Simulation summary

| Compound | Space group | Method | Density of states N(E) averaged over approximately E_F ± 0.4 eV [states/eV per atom] |
|---|---|---|---|
| Au4ZnGe | Fddd | DFT (LDA) | 0.359 |